First-principles data

HLE17 predicts that monoclinic Ge2TeSe4S2 in C2 ([010] axis strained uniaxially by -3%) has a calculated band gap of 0.15 eV. PBEsol+D4 gives tetragonal B2NP in P-4m2 (remark: doubtful) a one-third of the trace of the high-frequency dielectric tensor of 8.175 and a directionally averaged long-wavelength refractive index of 2.859.